Formula	Case	Theory	Remark	Result
H2 adsorbed on amorphous SiO2 with 4.1 Si-CH3 per nm²	coverage 0.69 per nm², intact	r²SCAN+rVV10	one small patch, and a learned potential made the glass	E$_{def}$(surface) 0.00 eV; adsorbate strain energy (distortion/interaction analysis) 0.00 eV; interaction energy of the strained adsorbate and surface in the distortion/interaction analysis -0.09 eV; E$_{ads}$,nl (nonlocal dispersion part of the adsorption energy) -0.07 eV; zero-point energy change upon adsorption (ΔZPE) 0.06 eV; highest harmonic ν̃ of the adsorbate 4380 cm⁻¹
PhSH adsorbed on Si(100)-(2×1), with one H on each dimer atom	coverage 0.85 per nm², intact	r²SCAN+rVV10	-	E$_{def}$(surface) 0.01 eV; adsorbate strain energy (distortion/interaction analysis) 0.00 eV; interaction energy of the strained adsorbate and surface in the distortion/interaction analysis -0.40 eV; E$_{ads}$,nl (nonlocal dispersion part of the adsorption energy) -0.29 eV
iPrOH adsorbed on hydroxylated α-Al2O3(0001), with 15.3 bridging OH per nm²	adsorbed without dissociation, 0.73/nm²	r²SCAN+rVV10	-	E$_{def}$(surface) 0.08 eV; adsorbate strain energy (distortion/interaction analysis) 0.04 eV; interaction energy of the strained adsorbate and surface in the distortion/interaction analysis -0.94 eV; E$_{ads}$,nl (nonlocal dispersion part of the adsorption energy) -0.25 eV